Calculated properties

r²SCAN run on reduced-density amorphous InGaZnO4 (ρ = 5.53 g cm⁻³), Ga atom (bonded to 4 O; 2.93 Å from the defect) at interstitial H (charge -1; as a hydroxyl; nearest metals Zn at 2.3 Å, In at 2.6 Å, Zn at 2.9 Å, In at 2.9 Å and Ga at 2.9 Å) (remark: not checked against measurements; a learned potential made the glass; metals trap two of the electrons, and in HSE06 such forms are almost never as stable as charge +1; without the cell's charged background, about 0.2 eV higher per unit of positive charge; with the core hole its sign may differ) finished: Ga 1s binding energy shift in the initial-state approximation, relative to the Ga mean in the pristine film = 0.18 eV, initial-state Ga 1s core-level shift (CLS) from the same atom's binding energy in the pristine structure = -0.07 eV